Simulation summary

With ωB97M-V//ωB97X-D3(BJ), we obtain for the gas-phase dissociative ionization e⁻ + Al(iBu) → Al⁺ + iBu + 2 e⁻ (remark: not checked against measurements) a 0 K thermochemical limit for the reaction of 8.52 eV.
With B2GP-PLYP-D3(BJ)//ωB97X-D3(BJ), we obtain for the gas-phase DEA reaction RuClBr + e⁻ → RuCl⁻ + Br (remark: not checked against measurements) a 0 K thermochemical limit for the reaction of 1.99 eV.
With CCSD(T)//ωB97X-D3(BJ), we obtain for the gas-phase ion-pair dissociation e⁻ + CH₂I → CHI⁺ + H⁻ + e⁻ (remark: not checked against measurements) a 0 K thermochemical limit for the reaction of 12.19 eV.
With CCSD(T)//ωB97X-D3(BJ), we obtain for the gas-phase dissociative ionization e⁻ + NiHCl → NiCl + H⁺ + 2 e⁻ (remark: not checked against measurements) a 0 K thermochemical limit for the reaction of 16.07 eV.
With B2GP-PLYP-D3(BJ)//ωB97X-D3(BJ), we obtain for the electron-induced loss of a singly charged hydrogen cation from gas-phase TaH₂ leaving neutral TaH and 2 free electrons (remark: not checked against measurements; a ground state's spin is unsure) a 0 K thermochemical limit for the reaction of 16.27 eV.
Calculations on the gas-phase ion-pair formation e⁻ + Ir(Me-amd)(CO)2 → Ir(CO)2⁻ + Me-amd⁺ (rearranged) + e⁻ (Me-amd: N,N'-dimethylacetamidinato) with B2GP-PLYP-D3(BJ)//ωB97X-D3(BJ) (remark: not checked against measurements) yield a 0 K thermochemical limit for the reaction of 10.39 eV.
Calculations on the gas-phase dissociative electron attachment e⁻ + NbH5 → NbH4 + H⁻ with PBE0-D3(BJ)//ωB97X-D3(BJ) (remark: not checked against measurements) yield a 0 K thermochemical limit for the reaction of 1.69 eV.
Calculations on the gas-phase dissociative ionization e⁻ + CuCp(C2H4) → Cu(C2H4)⁺ + Cp + 2 e⁻ with ωB97M-V//ωB97X-D3(BJ) (remark: not checked against measurements) yield a 0 K thermochemical limit for the reaction of 9.59 eV.
Calculations on the gas-phase dissociative ionization e⁻ + GaMe3(NH3) → GaMe2(NH3) + CH3⁺ + 2 e⁻ with ωB97M-V//ωB97X-D3(BJ) (remark: not checked against measurements) yield a 0 K thermochemical limit for the reaction of 13.09 eV.
Calculations on the electron-induced loss of a singly charged fluorine cation from gas-phase RhH₂F leaving neutral RhH₂ and 2 free electrons with PBE0-D3(BJ)//ωB97X-D3(BJ) (remark: not checked against measurements; a species has a lower, rearranged form) yield a 0 K thermochemical limit for the reaction of 20.95 eV.
With PBE0-D3(BJ)//ωB97X-D3(BJ), we obtain for the gas-phase dissociative electron attachment e⁻ + BMe2(OiPr) → BMe(OiPr)⁻ + CH3 (remark: not checked against measurements) a 0 K thermochemical limit for the reaction of 4.21 eV.
With B2GP-PLYP-D3(BJ)//ωB97X-D3(BJ), we obtain for dissociative electron capture by Ga(NCO)₂ in the gas phase giving Ga(NCO) + NCO⁻ (remark: not checked against measurements) a 0 K thermochemical limit for the reaction of -1.42 eV.